Calculated properties

Task: estimate the r²SCAN result for tetragonal Ge3LaSr (I-42d).
Answer: G 30 GPa and Young's modulus 76 GPa

Q: What does r²SCAN give for TaReB (Pmma)?
A: The G is 202 GPa and the Young's modulus is 504 GPa.

Task: estimate the r2SCAN+U result for orthorhombic InMnMoO4 (Imma).
Answer: G 48 GPa and Young's modulus 131 GPa

Task: estimate the r2SCAN+U result for rhombohedral Ni2O6RuSc (R3).
Answer: G 87 GPa and Young's modulus 228 GPa